Simulation summary

Formula & Space group & Theory & Remark & ΔH_mix relative to CaMg2Sb2 (P-3m1) and BaMg2Sb2 (P-3m1) [meV/atom] \\
\hline
trigonal Mg6Ca2BaSb6 & #162 & MS0 & doubtful: it includes the strain energy of another functional's geometry & 13.42 \\